Simulation summary

According to HSE06, polar orthorhombic (Pca21) ZrO2 with Lu on 6.25% of the cation sites and Nb on 6.25% of the cation sites (fully relaxed, single Zr28Lu2Nb2O64 SQS) has a mean static relative permittivity at constant strain of 25.6, a static dielectric tensor component ε_11 at fixed strain, with 1 along the long axis a of 21.5, a clamped static relative permittivity along b of 27.9 and a clamped static relative permittivity along the polar axis c of 27.5.
At the r2SCAN level, polar orthorhombic (Pca21) Hf0.5Zr0.5O2 with Y on 12.5% of the cation sites and compensating vacancies on 3.12% of the O sites ((111) film at 0% biaxial strain, one quasi-random Hf14Zr14Y4O62 cell) (remark: not checked against measurements) shows a mean static relative permittivity at constant strain of 24.9, an out-of-plane static relative permittivity of the film, strain-clamped of 24.2, a tr(ε_∞)/3 of 4.70, a static dielectric tensor component ε_11 at fixed strain, with 1 along the long axis a of 20.8, a clamped static relative permittivity along b of 25.1 and a clamped static relative permittivity along the polar axis c of 28.7.
At the r2SCAN+rVV10 with PBEsol's Born charges and ε∞ level, Y-substituted SrHfO3 perovskite (2 Y replacing Sr, 1 Sr vacancy, 8-f.u. cell) (0 K clamped monodomain response, lowest-energy atomic arrangement found, zero-stress geometry in Pm, axes a_pc ≤ b_pc ≤ c_pc) (remark: this method missed its lab check) shows a mean static dielectric constant ε_0 of 23.5, an ε_a(0) of 26.2, a static relative permittivity along the b axis of 22.7 and a c-axis static κ of 21.7.
According to r2SCAN, monoclinic (P21/c) HfO2 with La on 6.25% of the cation sites and Nb on 6.25% of the cation sites (stress-free, one quasi-random Hf28La2Nb2O64 cell) has a mean static relative permittivity at constant strain of 20.0, a minimum principal value of the static relative permittivity tensor at fixed strain of 16.1, an intermediate principal static dielectric constant at constant strain of 20.8 and a maximum principal value of the clamped static dielectric tensor (constant strain) of 23.0.
At the PBEsol level, HfO2 in the tetragonal P42/nmc phase with 6.25% tin substitution on the cation sublattice (Hf30Sn2O64 SQS supercell, one configuration, matched to the polar phase's (111) plane at +2% biaxial strain, own lowest-energy orientation) (remark: the same calculation in r2SCAN+rVV10 missed its lab check; the tetragonal cell is distorted, and is tetragonal only on average) shows a mean static relative permittivity at constant strain of 40.6, a static κ normal to the film at fixed strain, fourfold axis about 55° off the film normal of 27.1, a minimum principal value of the static relative permittivity tensor at fixed strain of 18.3, an intermediate principal static dielectric constant at constant strain of 33.5 and a maximum principal value of the clamped static dielectric tensor (constant strain) of 70.1.
According to r2SCAN+rVV10, monoclinic (P21/c) HfO2 where Y and Si occupy 6.25% and 3.12% of the cation sites and compensating vacancies occupy 1.56% of the O sites (fully relaxed, single Hf29Y2SiO63 SQS) has a mean static relative permittivity at constant strain of 17.1, a minimum principal value of the static relative permittivity tensor at fixed strain of 14.6, an intermediate principal static dielectric constant at constant strain of 17.3 and a maximum principal value of the clamped static dielectric tensor (constant strain) of 19.5.
At the LDA level, MgO (halite structure) ((001) film, +2% epitaxial strain, I4/mmm phase, pseudocubic a ≤ b, monodomain, at constant strain and T = 0 K) (remark: not checked against measurements; r2SCAN+rVV10 misses the rise in permittivity seen in real (Be,Mg)O films) shows a mean static dielectric constant ε_0 of 10.7, a static dielectric constant ε_s normal to the film plane of 8.04, an ε_a(0) of 12.0, a static relative permittivity along the b axis of 12.0 and a c-axis static κ of 8.04.
According to r2SCAN, P42/nmc-phase ZrO2 with 3.12% Ca cation substitution, charge-compensated by vacancies on 1.56% of O sites, plus uncompensated vacancies on another 1.56% of O sites (fully relaxed, single Zr31CaO62 SQS) (remark: the same calculation in r2SCAN+rVV10 missed its lab check) has a mean static relative permittivity at constant strain of 53.1, a minimum principal value of the static relative permittivity tensor at fixed strain of 20.2, an intermediate principal static dielectric constant at constant strain of 66.5 and a maximum principal value of the clamped static dielectric tensor (constant strain) of 72.7.
At the r2SCAN level, ZrO2 with the monoclinic P21/c structure, Sb acceptors on 18.8% of the cation sublattice, O-site vacancies (4.69%) providing charge compensation (fully relaxed, single Zr26Sb6O61 SQS) shows a mean static relative permittivity at constant strain of 23.6, a minimum principal value of the static relative permittivity tensor at fixed strain of 20.0, an intermediate principal static dielectric constant at constant strain of 24.0 and a maximum principal value of the clamped static dielectric tensor (constant strain) of 26.7.
At the LDA level, P42/nmc-phase Hf0.5Zr0.5O2 with 1.56% O-site vacancies left uncompensated (Hf16Zr16O63 SQS supercell, one configuration, matched to the polar phase's (111) plane at 0% biaxial strain, own lowest-energy orientation) (remark: the same calculation in r2SCAN+rVV10 missed its lab check) shows a mean static relative permittivity at constant strain of 48.1, a static κ normal to the film at fixed strain, fourfold axis about 55° off the film normal of 49.6, a minimum principal value of the static relative permittivity tensor at fixed strain of 19.2, an intermediate principal static dielectric constant at constant strain of 57.1 and a maximum principal value of the clamped static dielectric tensor (constant strain) of 68.0.
At the LDA level, rutile TiO2 with 2 In for Ti and 2 Sb for Ti in 8 formula units (lowest arrangement found, stress-free, space group Cmmm, the ideal rutile cell's axes a ≤ b, single domain at 0 K and fixed strain) (remark: the same calculation in r2SCAN+rVV10 missed its lab check; a very soft mode makes the permittivity uncertain along one axis; functionals disagree over twofold along one direction; functionals disagree on whether it's polar; undoped rutile TiO2 comes out much too soft) shows a mean static dielectric constant ε_0 of 820, an ε_a(0) of 23.3, a static relative permittivity along the b axis of 23.3 and a c-axis static κ of 2410.
According to LDA, monoclinic (P21/c) ZrO2 with Ba on 6.25% of the cation sites and compensating vacancies on 3.12% of the O sites (clamped to the polar phase's (111) plane at 0% biaxial strain, in its own lowest orientation, one quasi-random Zr30Ba2O62 cell) (remark: not checked against measurements; the monoclinic phase is strongly distorted) has a mean static relative permittivity at constant strain of 21.6, a static permittivity normal to the film at fixed strain, with its long axis at about 55° to the film's normal, its twofold axis at about 55° to the film's normal and the normal within its obtuse angle of 23.3, a tr(ε_∞)/3 of 5.46, a minimum principal value of the static relative permittivity tensor at fixed strain of 20.2, an intermediate principal static dielectric constant at constant strain of 20.8 and a maximum principal value of the clamped static dielectric tensor (constant strain) of 23.6.
According to r2SCAN, tetragonal (P42/nmc) ZrO2 with Sr on 3.12% of the cation sites and W on 3.12% of the cation sites (stress-free, one quasi-random Zr30SrWO64 cell) (remark: the same calculation in r2SCAN+rVV10 missed its lab check; functionals disagree widely) has a mean static relative permittivity at constant strain of 64.3, a minimum principal value of the static relative permittivity tensor at fixed strain of 19.9, an intermediate principal static dielectric constant at constant strain of 68.7 and a maximum principal value of the clamped static dielectric tensor (constant strain) of 104.4.
At the r2SCAN+rVV10 level, t-ZrO2:Fe (P42/nmc) with 12.5% Fe on the cation sublattice and 3.12% charge-compensating V_O on the O sublattice (fully relaxed, single Zr28Fe4O62 SQS) (remark: this method missed its lab check; the tetragonal cell is distorted, and is tetragonal only on average) shows a mean static relative permittivity at constant strain of 28.8, a minimum principal value of the static relative permittivity tensor at fixed strain of 24.2, an intermediate principal static dielectric constant at constant strain of 29.7 and a maximum principal value of the clamped static dielectric tensor (constant strain) of 32.7.
At the r2SCAN+rVV10 level, polar orthorhombic Hf0.5Zr0.5O2 (space group 29) with cation-site Ga at 18.8% and compensating O vacancies on 4.69% of the O sublattice (fully relaxed, single Hf13Zr13Ga6O61 SQS) shows a mean static relative permittivity at constant strain of 22.6, a static dielectric tensor component ε_11 at fixed strain, with 1 along the long axis a of 20.5, a clamped static relative permittivity along b of 23.6 and a clamped static relative permittivity along the polar axis c of 23.6.
According to r2SCAN+rVV10, the tetragonal polymorph of ZrO2 (P42/nmc) (epitaxial constraint: polar phase (011), biaxial strain +2%, orientation chosen by lowest energy for this phase) (remark: this method missed its lab check; linear only in small fields; functionals disagree widely) has a mean static relative permittivity at constant strain of 84.3, a static ε_zz at fixed strain, z along the film normal and the fourfold axis normal to z of 45.9, a minimum principal value of the static relative permittivity tensor at fixed strain of 17.5, an intermediate principal static dielectric constant at constant strain of 45.9 and a maximum principal value of the clamped static dielectric tensor (constant strain) of 189.4.
According to PBEsol, t-ZrO2:Y (P42/nmc) with 6.25% Y on the cation sublattice and 1.56% charge-compensating V_O on the O sublattice (Zr30Y2O63 SQS supercell, one configuration, matched to the polar phase's (111) plane at -1% biaxial strain, own lowest-energy orientation) (remark: the same calculation in r2SCAN+rVV10 missed its lab check) has a mean static relative permittivity at constant strain of 44.4, a static κ normal to the film at fixed strain, fourfold axis about 55° off the film normal of 52.0, a minimum principal value of the static relative permittivity tensor at fixed strain of 22.5, an intermediate principal static dielectric constant at constant strain of 43.8 and a maximum principal value of the clamped static dielectric tensor (constant strain) of 66.9.
At the r2SCAN+rVV10 with PBEsol's Born charges and ε∞ level, anatase-structured TiO2–GeO2 ordered as a (001) superlattice (3 and 1 cation planes in turn, stress-free, space group P-4m2, the ideal anatase cell's axes a ≤ b, single domain at 0 K and fixed strain) (remark: this method missed its lab check) shows a mean static dielectric constant ε_0 of 28.2, a static dielectric constant perpendicular to the layers of 17.7, an ε_a(0) of 33.4, a static relative permittivity along the b axis of 33.4 and a c-axis static κ of 17.7.
According to PBEsol, the RP-type layered perovskite Sr3Ti2O7 ((001) film clamped to the lattice of SrVO3, space group Ccce, the ideal Ruddlesden-Popper cell's axes a ≤ b, single domain at 0 K and fixed strain) (remark: the same calculation in r2SCAN+rVV10 missed its lab check) has a mean static dielectric constant ε_0 of 63.1, a static dielectric constant ε_s normal to the film plane of 35.8, an ε_a(0) of 76.7, a static relative permittivity along the b axis of 76.7 and a c-axis static κ of 35.8.
At the PBEsol level, Hf0.5Zr0.5O2 in the tetragonal P42/nmc phase with 6.25% tin substitution on the cation sublattice (Hf15Zr15Sn2O64 SQS supercell, one configuration, matched to the polar phase's (001) plane at 0% biaxial strain, own lowest-energy orientation) (remark: the same calculation in r2SCAN+rVV10 missed its lab check) shows a mean static relative permittivity at constant strain of 70.8, a static ε_zz at fixed strain, z along the film normal and the fourfold axis normal to z of 99.0, a minimum principal value of the static relative permittivity tensor at fixed strain of 18.5, an intermediate principal static dielectric constant at constant strain of 91.4 and a maximum principal value of the clamped static dielectric tensor (constant strain) of 102.3.
At the PBEsol level, polar orthorhombic HfO2 (space group 29) with cation-site Ca at 3.12% and compensating O vacancies on 1.56% of the O sublattice (film orientation (001), -1% biaxial strain, Hf31CaO63 simulation cell, one quasi-random structure) (remark: not checked against measurements) shows a mean static relative permittivity at constant strain of 21.3, an out-of-plane static relative permittivity of the film, strain-clamped of 22.2, a tr(ε_∞)/3 of 5.07, a static dielectric tensor component ε_11 at fixed strain, with 1 along the long axis a of 19.1, a clamped static relative permittivity along b of 22.7 and a clamped static relative permittivity along the polar axis c of 22.2.
At the LDA level, 12.5 cat.% Y + 6.25 cat.% Ce co-doped tetragonal ZrO2 (P42/nmc) with compensating O vacancies on 3.12% of O sites (fully relaxed, single Zr26Y4Ce2O62 SQS) (remark: the same calculation in r2SCAN+rVV10 missed its lab check) shows a mean static relative permittivity at constant strain of 31.9, a minimum principal value of the static relative permittivity tensor at fixed strain of 27.2, an intermediate principal static dielectric constant at constant strain of 32.5 and a maximum principal value of the clamped static dielectric tensor (constant strain) of 35.9.
According to HSE06, monoclinic (P21/c) Hf0.5Zr0.5O2 with Ti on 37.5% of the cation sites (stress-free, one quasi-random Ti12Hf10Zr10O64 cell) has a mean static relative permittivity at constant strain of 23.5, a minimum principal value of the static relative permittivity tensor at fixed strain of 17.7, an intermediate principal static dielectric constant at constant strain of 23.5 and a maximum principal value of the clamped static dielectric tensor (constant strain) of 29.4.
At the PBEsol level, NaTaO3 perovskite ((001) film at -3% biaxial strain, space group Pna21, pseudocubic axes a ≤ b, single domain at 0 K and fixed strain) (remark: the same calculation in r2SCAN+rVV10 missed its lab check; the cell is polar, so this may be a frozen ferroelectric's response; the soft mode is very sensitive to the pseudopotentials) shows a mean static dielectric constant ε_0 of 67.5, a static dielectric constant ε_s normal to the film plane of 92.1, an ε_a(0) of 55.1, a static relative permittivity along the b axis of 55.1 and a c-axis static κ of 92.1.